{"compound": "baddeleyite (zirconium oxide)", "system": "carbon interstitial (C(i)), total spin moment of 0 μB in the +2 charge state and 1 μB in the +1 charge state", "method": "HSE06", "remark": "one charge is never the lowest (negative U); such energies were too low in their lab check", "vertical emission energy if radiative (electron capture at charge +2) [eV]": 0.34, "vertical photoionization energy (electron release from charge +1) [eV]": 3.21}
{"compound": "bare (111)-oriented platinum surface", "system": "ordered monolayer of the alcohol C18H38O (R-OH → RO* + ½ H2, R = octadecyl)", "method": "r2SCAN+rVV10 on rev-vdW-DF2 geometries", "remark": "not checked against measurements; a small difference, which magnifies errors", "reaction energy per added molecule (on going from 3.75 to 4.28 per nm², negative if favourable) [eV]": -0.4, "reaction energy per added molecule (on going from 4.28 to 5.00 per nm², negative if favourable) [eV]": -1.1}
{"compound": "F-43m GaAs containing 6.9×10²⁰ cm⁻³ of Ti_Ga defects (3.12% of Ga sites)", "system": "periodically repeated neutral impurity with -42m point symmetry, at the pure host's r2SCAN lattice constants, SOC not included", "method": "TASK on r2SCAN geometries", "remark": "not checked against measurements; another form is close in energy, and other methods may prefer it", "calculated mean energy of the second-lowest majority-spin Ti d level in the gap (above the valence band edge) [eV]": 1.22, "calculated bottom of the second-lowest majority-spin Ti d level in the gap (above the valence band edge) [eV]": 1.17, "calculated top of the second-lowest majority-spin Ti d level in the gap (above the valence band edge) [eV]": 1.27, "filling of the second-lowest majority-spin Ti d level in the gap [%]": 0.0, "share on Ti of the second-lowest majority-spin Ti d level in the gap [%]": 82}
{"compound": "amorphous In-Ga-Zn oxide (In:Ga:Zn = 2:3:1)", "system": "O atom (neighbours Ga at 1.89 Å (which has 4 O), Ga at 2.03 Å (5 O), Zn at 2.10 Å (4 O), In at 2.41 Å (4 O); 2.1 Å from the defect) at an O vacancy (charge +1; the missing O was bonded to 1 In and 2 Ga; nearest metals In at 1.4 Å, Ga at 2.0 Å, Ga at 2.4 Å, In at 3.3 Å and Zn at 3.5 Å)", "method": "LAK on r2SCAN geometries", "remark": "a learned potential made the glass; this form is never the stable one in HSE06", "net s spin on the atom (in its PAW sphere) [electrons]": 0.007, "net p spin on the atom (in its PAW sphere) [electrons]": 0.089}
{"compound": "B1 magnesia", "system": "defect pair of a magnesium monovacancy and a scandium dopant on a magnesium site (VMg–ScMg), charge +2, spin 3/2, about C2v symmetry, nucleus: Mg with 6 O at 2.01 to 2.24 Å, 2.24 Å from the atom with the most spin, mean of 2 alike", "method": "HSE06", "remark": "the isotropic part lacks core polarization", "isotropic ²⁵Mg hyperfine coupling a [MHz]": 1.89, "axial ²⁵Mg hyperfine coupling b (A∥ = a + 2b) [MHz]": -0.27}
{"compound": "α-quartz SiO2(0001) (9.7 geminal silanols nm⁻²)", "system": "band of the Si-O stretch of OH bonded to Si (mixed with the motion of the slab's own bonds; the higher in wavenumber of 2 such; one mode per cell) at the reacting site after the step O-H* + SiMe3(NMe2) → O-SiMe3* + HNMe2, 1.4 nm² surface cell", "method": "r2SCAN+rVV10", "remark": "not checked against measurements; the product may have lower forms", "infrared intensity (per cell, field normal to the surface) [km/mol]": 0.1}
{"compound": "GaAlAs2 (P-4m2) with Si on 3.12% of the Ga sites (3.4×10²⁰ cm⁻³)", "system": "ordered alloy, periodic array of neutral dopants, at the undoped r2SCAN lattice", "method": "r²SCAN", "remark": "the same calculation in HSE06 missed its lab check", "change from spin-orbit coupling in the optical effective mass (undoped host with as many electrons in rigid bands) [%]": 0.0}
{"compound": "V_O + NH complex near the a-HfO2/a-In2O3 interface", "system": "d_int = 2.4 Å (in a-In2O3, from interface #1)", "method": "r²SCAN", "remark": "one site in one model; a metastable level in HSE06; the glass itself may hold the carrier; the passivant doesn't stay bonded at the defect; includes a wider rearrangement of the stack; the same calculation in HSE06 missed its lab check", "transition level above valence band of amorphous In2O3 (+4/+3) [eV]": 0.67}
{"compound": "β-gallia", "space_group": "C2/m", "system": "defect pair of a zinc dopant on a gallium site and a tin dopant on a gallium site (ZnGa–SnGa), minimum-energy configuration at every charge state", "method": "r²SCAN", "remark": "not checked against measurements", "relaxation volume (charge 0) [Å³]": 9.7, "slope of the formation energy with tensile biaxial strain in the (001) plane (charge 0) [meV/%]": -154, "slope of the formation energy with tensile strain under uniaxial stress along [100] (charge 0) [meV/%]": -32}
{"compound": "the gas-phase insertion RuOF4 + SiF2 → RuO(SiF3)F3", "method": "transition-state theory with Eckart tunneling on PW6B95-D3(BJ)//ωB97X-D3(BJ) (ωB97X-V for some structures)", "remark": "the same calculation in ωB97M-V missed its lab check on rates; overstated, as the saddle lies below the reactants; may be far slower at low pressure", "log10 of the rate constant in cm³ molecule⁻¹ s⁻¹ (100 °C, high-pressure limit)": -13.6, "log10 of the rate constant in cm³ molecule⁻¹ s⁻¹ (200 °C, high-pressure limit)": -13.7, "log10 of the rate constant in cm³ molecule⁻¹ s⁻¹ (300 °C, high-pressure limit)": -13.7, "log10 of the rate constant in cm³ molecule⁻¹ s⁻¹ (400 °C, high-pressure limit)": -13.8}
{"compound": "CH3CH2I(a) → CH2CH2I(a) + H(a) on the Rh(111) surface with a preadsorbed chlorine density of 6.0 atoms/nm²", "system": "supercell area of 1.01 nm²", "method": "optB88-vdW//rev-vdW-DF2", "remark": "not checked against measurements", "reaction energy (each species adsorbed separately) [eV]": 0.70}
{"compound": "the gas-phase silylation In(CH3)3 + Si2Cl6 → In(SiCl3)(CH3)2 + SiCl3CH3", "method": "r2SCAN-D4//ωB97X-D3(BJ)", "remark": "not checked against measurements", "reaction enthalpy at 298 K [kJ/mol]": -79.3}